DFT results

Within harmonic transition-state theory on RPBE//rev-vdW-DF2, SiH2F(a) → SiHF(a) + H(a) on the Rh(211) facet is found to have a common logarithm of the rate constant of the back reaction in s⁻¹ per site, at 300 °C and unit coverages of 8.4.
CH3OH* + F* -> CH3O* + HF* on Ru (0001) was studied in harmonic transition-state theory on r2SCAN+rVV10//rev-vdW-DF2 (remark: the same calculation in rev-vdW-DF2 missed its lab check on barriers), where its common logarithm of the rate constant of the back reaction in s⁻¹ per site, at 300 °C and unit coverages equals 11.8.
Within harmonic transition-state theory on RPBE//rev-vdW-DF2, I loss from SiH3I* to give SiH3* and I* on the Si-terminated (111) facet of C54-type TiSi2 already carrying 15.4 Si adatoms per nm² (in-plane cell area 1.36 nm²) (remark: the surface itself rearranges; the layer rearranges into a lower form than its reference; the layer is metastable) is found to have a common logarithm of the rate constant of the back reaction in s⁻¹ per site, at 300 °C and unit coverages of -3.4.
Within harmonic transition-state theory on optB88-vdW//rev-vdW-DF2, SiHBr(ads) → SiBr(ads) + H(ads) on Si-terminated tetragonal MoSi2(112) (remark: the same calculation in rev-vdW-DF2 missed its lab check on barriers; the surface itself rearranges; the barrier may be too low, as DFT didn't follow the whole path) is found to have a common logarithm of the rate constant of the back reaction in s⁻¹ per site, at 300 °C and unit coverages of 6.7.
the reaction Mo(CH2CHCH2)Cp(CO)* → Mo(CH2CHCH2)(Cp)* + CO* on Mo(111) was studied in harmonic transition-state theory on RPBE//rev-vdW-DF2 (remark: a lower minimum than the products' lies just after the saddle), where its common logarithm of the rate constant of the back reaction in s⁻¹ per site, at 300 °C and unit coverages equals 8.1.